First-principles data

Crystal, Space group, Theory, Result
Ba3In2P4, C2/c, "an optimally tuned hybrid (PBE-based, with a spin-orbit correction)", "theoretical excess of the least direct gap over the band gap, by the optimally tuned hybrid 0.00 eV"
Al2Mg2S2Se3, P-3m1, "an optimally tuned hybrid (PBE-based, with a spin-orbit correction)", "theoretical excess of the least direct gap over the band gap, by the optimally tuned hybrid 0.00 eV"
enargite-type Cu3PS4, -, "an optimally tuned hybrid (PBE-based, with a spin-orbit correction)", "theoretical excess of the least direct gap over the band gap, by the optimally tuned hybrid 0.11 eV"
O9Ra3Y4, R32, "an optimally tuned hybrid (PBE-based, with a spin-orbit correction)", "theoretical excess of the least direct gap over the band gap, by the optimally tuned hybrid 0.02 eV"
GeK2Te4, P21/c, "an optimally tuned hybrid (PBE-based, with a spin-orbit correction)", "theoretical excess of the least direct gap over the band gap, by the optimally tuned hybrid 0.06 eV"
La4O4Se3, Amm2, "an optimally tuned hybrid (PBE-based, with a spin-orbit correction)", "theoretical excess of the least direct gap over the band gap, by the optimally tuned hybrid 0.00 eV"
As4CdMgSn2, I-4, "an optimally tuned hybrid (PBE-based, with a spin-orbit correction)", "theoretical excess of the least direct gap over the band gap, by the optimally tuned hybrid 0.00 eV"
baddeleyite (O2Zr), -, "an optimally tuned hybrid (PBE-based, with a spin-orbit correction)", "theoretical excess of the least direct gap over the band gap, by the optimally tuned hybrid 0.05 eV"
Cu2ZnSnS4, I-42m, "an optimally tuned hybrid (PBE-based, with a spin-orbit correction)", "theoretical excess of the least direct gap over the band gap, by the optimally tuned hybrid 0.00 eV"
Lu2Si2O7, C2/m, "an optimally tuned hybrid (PBE-based, with a spin-orbit correction)", "theoretical excess of the least direct gap over the band gap, by the optimally tuned hybrid 0.00 eV"
Ba4O10Zr3, I4/mmm, "an optimally tuned hybrid (PBE-based, with a spin-orbit correction)", "theoretical excess of the least direct gap over the band gap, by the optimally tuned hybrid 0.15 eV"
LaO4Y, Cm, "an optimally tuned hybrid (PBE-based, with a spin-orbit correction)", "theoretical excess of the least direct gap over the band gap, by the optimally tuned hybrid 0.03 eV"
AlCNSi, P3m1, an optimally tuned hybrid (PBE-based), "theoretical excess of the least direct gap over the band gap, by the optimally tuned hybrid 0.97 eV; tuned share of exact exchange at short range 26.2 %; spread of the Wannier function that it's tuned on 1.81 Å²"
Cu2MgSiS4, I-42m, "an optimally tuned hybrid (PBE-based, with a spin-orbit correction)", "theoretical excess of the least direct gap over the band gap, by the optimally tuned hybrid 0.00 eV"
GaO4TlZn, R3m, "an optimally tuned hybrid (PBE-based, with a spin-orbit correction)", "theoretical excess of the least direct gap over the band gap, by the optimally tuned hybrid 0.00 eV"
CdO5Zn4, I-4m2, "an optimally tuned hybrid (PBE-based, with a spin-orbit correction)", "theoretical excess of the least direct gap over the band gap, by the optimally tuned hybrid 0.00 eV"